Task: estimate the GGA-PBEsol result for Y3IrPd2Al3 (No. 189).
Answer: formation energy -0.89 eV per atom

Q: What does PET-OMat-S (machine-learned potential) give for FeGaPb (No. 216) (remark: not the ground state)?
A: The formation energy is 0.36 eV per atom.